Calculated properties

low quartz (SiO2), substitutional C impurity at the O site complexed with the K interstitial, total magnetic moment 2 μB for q = +1 and 1 μB for q = 0, metastable configuration at q = +1 / r²SCAN (remark: one vibration describes it poorly; such values missed their lab check) / accepting-mode phonon energy ħΩ for charge state +1, along the +1/0 configuration coordinate: 25 meV / S (q = 0, from the q = +1 geometry): 31 / accepting-mode phonon energy ħΩ for charge state 0, along the +1/0 configuration coordinate: 34 meV / emission linewidth at 0 K for electron capture by the +1 charge state: 0.49 eV